Calculated properties

* tetragonal Co9Mn4La6Sb [I4/mcm, tetragonal]: r2SCAN meta-GGA E_f -0.2 eV/atom
* cubic SnNiCs2Cl6 [Fm-3m, cubic]: r2SCAN+rVV10 FM stabilisation energy against the most favourable competing order -54 meV per magnetic atom
* AlZr3C2 MAX phase: r2SCAN meta-GGA E_f -0.9 eV/atom
* monoclinic FeMgF6 [P2_1/c, monoclinic]: r2SCAN+U atomic volume 12 Å^3/atom